PET-OMat-S (machine-learned potential) run on MgS (P4_2/mnm, tetragonal) finished: lowest optical phonon at the zone centre (negative if imaginary) = 44.62 cm⁻¹
OFR2 run on TiCrNiAl (F-43m, cubic) finished: density of states within about 0.2 eV of the Fermi level = 0.802 states/eV per atom, mean Fermi velocity = 1.086 10⁵ m/s, spin polarisation near the Fermi level = -46.19 %, largest spin moment on one atom = 3.502 μB
HISS run on ZnS (P6_3mc, hexagonal) finished: calculated band gap = 3.94 eV; vs experiment: ZnS (cubic, F-43m): band gap = 3.8 eV (single crystal)
DFT (PBEsol) run on Ta3NbNi2 (Fmm2, orthorhombic) finished: bulk modulus = 227 GPa